Simulation summary

## (10-10)-oriented trigonal Fe7GaAl4 surface (#164), film 3.5 angstroms in thickness
DFT-HSE06 results
near-Fermi-level density of states (DOS, window half-width ≈ 0.2 eV): 0.301 states/eV per atom
spin polarization around the Fermi energy: -16.49 %
largest single-site spin moment (m_max): 3.107 μB

## (1 1 0)-oriented cubic MgHfCuZn surface (#216), film 4.5 angstroms in thickness
r²SCAN+SOC results
near-Fermi-level density of states (DOS, window half-width ≈ 0.2 eV): 0.571 states/eV per atom

## (1 0 0)-oriented monoclinic Ni5Cu6 surface (#12), film 12.2 angstroms in thickness
DFT-r2SCAN results
near-Fermi-level density of states (DOS, window half-width ≈ 0.2 eV): 1.125 states/eV per atom

## MgZr2Au3, (101)-oriented film, ~12 Å slab cut parallel to {301} of the tetragonal parent structure, with Cu occupying the outermost Au sites
vdW-DF-C09 results
near-Fermi-level density of states (DOS, window half-width ≈ 0.2 eV): 0.798 states/eV per atom

## orthorhombic Ni3Al (trinickel aluminide) (#59)
DFT (LDA) results
near-Fermi-level density of states (DOS, window half-width ≈ 0.2 eV): 1.212 states/eV per atom

## NbW (P4/nmm), (001) surface, 6.5 Å film
r²SCAN+SOC results
near-Fermi-level density of states (DOS, window half-width ≈ 0.2 eV): 1.427 states/eV per atom

## Ti5Co (P63/mmc), (10-10) surface, 14.1 Å film
WC results
near-Fermi-level density of states (DOS, window half-width ≈ 0.2 eV): 1.221 states/eV per atom

## (1 0 1)-oriented tetragonal YB2C2 surface (#140), film 6.4 angstroms in thickness
r²SCAN+D3(BJ) results
near-Fermi-level density of states (DOS, window half-width ≈ 0.2 eV): 0.315 states/eV per atom

## (1 0 0)-oriented orthorhombic YGe surface (#62), film 3.9 angstroms in thickness
TM results
near-Fermi-level density of states (DOS, window half-width ≈ 0.2 eV): 1.152 states/eV per atom

## (1 1 0)-oriented cubic Mn2FeGe surface (#216), film 4.0 angstroms in thickness
DFT-PBEsol results
near-Fermi-level density of states (DOS, window half-width ≈ 0.2 eV): 0.816 states/eV per atom
spin polarization around the Fermi energy: -27.82 %
largest single-site spin moment (m_max): 3.704 μB

## tetragonal Hf2TiNbN4 (#119)
DFT-HSE06 results
near-Fermi-level density of states (DOS, window half-width ≈ 0.2 eV): 0.353 states/eV per atom

## (0 0 1)-oriented monoclinic AgCu surface (#11), film 12.0 angstroms in thickness
DFT-PBEsol results
near-Fermi-level density of states (DOS, window half-width ≈ 0.2 eV): 0.297 states/eV per atom

## (1 0 0)-oriented tetragonal MgZr2As2 surface (#127), film 14.6 angstroms in thickness
DFT-r2SCAN results
near-Fermi-level density of states (DOS, window half-width ≈ 0.2 eV): 0.756 states/eV per atom

## (10-10)-oriented trigonal Fe5Sn surface (#164), film 10.6 angstroms in thickness
HISS results
near-Fermi-level density of states (DOS, window half-width ≈ 0.2 eV): 0.237 states/eV per atom
spin polarization around the Fermi energy: 13.28 %
largest single-site spin moment (m_max): 3.099 μB

## Mg2InBi (Pmmn), (001) surface, 10.5 Å film
DFT (LDA) results
remark: doubtful
near-Fermi-level density of states (DOS, window half-width ≈ 0.2 eV): 0.412 states/eV per atom

## (1 0 0)-oriented tetragonal ZrPd3 surface (#139), film 7.9 angstroms in thickness
r²SCAN+rVV10 results
near-Fermi-level density of states (DOS, window half-width ≈ 0.2 eV): 0.431 states/eV per atom

## (1 0 0)-oriented orthorhombic YCo2AlC surface (#63), film 3.8 angstroms in thickness
DFT-PBEsol results
remark: doubtful
near-Fermi-level density of states (DOS, window half-width ≈ 0.2 eV): 0.866 states/eV per atom

## (1 0 0)-oriented monoclinic Fe4ZnGa surface (#12), film 14.0 angstroms in thickness
HISS results
near-Fermi-level density of states (DOS, window half-width ≈ 0.2 eV): 0.209 states/eV per atom
spin polarization around the Fermi energy: 7.47 %
largest single-site spin moment (m_max): 2.983 μB

## monoclinic In2SSeTe (#8)
TASK results
near-Fermi-level density of states (DOS, window half-width ≈ 0.2 eV): 0.225 states/eV per atom

## (1 1 0)-oriented tetragonal TiVCrMn surface (#99), film 6.1 angstroms in thickness
DFT-r2SCAN results
remark: doubtful: the cells may be in different spin or electronic states, so their differences needn't come from the stated change
near-Fermi-level density of states (DOS, window half-width ≈ 0.2 eV): 0.809 states/eV per atom

## (0 1 0)-oriented orthorhombic CrGa2Sb2 surface (#72), film 11.7 angstroms in thickness
DFT-HSE06 results
near-Fermi-level density of states (DOS, window half-width ≈ 0.2 eV): 0.124 states/eV per atom
largest single-site spin moment (m_max): 3.299 μB

## (0 0 1)-oriented tetragonal Co4Ni5 surface (#139), film 5.2 angstroms in thickness
DFT-HSE06 results
remark: doubtful: the run may have ended in a false, metastable or unconverged electronic or spin state
near-Fermi-level density of states (DOS, window half-width ≈ 0.2 eV): 0.214 states/eV per atom
spin polarization around the Fermi energy: 43.75 %
largest single-site spin moment (m_max): 2.257 μB

## (11-20)-oriented hexagonal Mg3Pd surface (#194), film 9.2 angstroms in thickness
DFT (LDA) results
remark: doubtful
near-Fermi-level density of states (DOS, window half-width ≈ 0.2 eV): 0.509 states/eV per atom

## (1 0 0)-oriented tetragonal Nb6NiCu surface (#139), film 4.6 angstroms in thickness
HISS results
remark: doubtful
near-Fermi-level density of states (DOS, window half-width ≈ 0.2 eV): 0.805 states/eV per atom

## (11-20)-oriented rhombohedral InBiO2 surface (#166), film 8.4 angstroms in thickness
DFT-PBEsol results
near-Fermi-level density of states (DOS, window half-width ≈ 0.2 eV): 0.300 states/eV per atom

## (10-10)-oriented hexagonal RhZn2Al6 surface (#189), film 6.1 angstroms in thickness
DFT (LDA) results
near-Fermi-level density of states (DOS, window half-width ≈ 0.2 eV): 0.439 states/eV per atom

## SrLaCoH6 (F-43m), (110) surface, 10.3 Å film
rMS-RPBEl results
near-Fermi-level density of states (DOS, window half-width ≈ 0.2 eV): 0.196 states/eV per atom
spin polarization around the Fermi energy: 81.57 %
largest single-site spin moment (m_max): 1.273 μB

## (1 0 0)-oriented tetragonal UAsTe surface (#129), film 4.1 angstroms in thickness
DFT (LDA) results
near-Fermi-level density of states (DOS, window half-width ≈ 0.2 eV): 2.971 states/eV per atom
spin polarization around the Fermi energy: 99.88 %
largest single-site spin moment (m_max): 1.110 μB

## tetragonal Ti3Fe2Ga (#123)
r²SCAN+rVV10 results
near-Fermi-level density of states (DOS, window half-width ≈ 0.2 eV): 0.546 states/eV per atom

## monoclinic Pd3AuSn (#15)
vdW-DF-cx results
near-Fermi-level density of states (DOS, window half-width ≈ 0.2 eV): 0.414 states/eV per atom

## (10-11)-oriented rhombohedral Co3Cu2 surface (#166), film 8.5 angstroms in thickness
r²SCAN+rVV10 results
near-Fermi-level density of states (DOS, window half-width ≈ 0.2 eV): 0.624 states/eV per atom
spin polarization around the Fermi energy: -53.77 %
largest single-site spin moment (m_max): 2.033 μB

## (10-10)-oriented hexagonal RhNiP surface (#189), film 5.1 angstroms in thickness
r²SCAN+rVV10 results
near-Fermi-level density of states (DOS, window half-width ≈ 0.2 eV): 0.672 states/eV per atom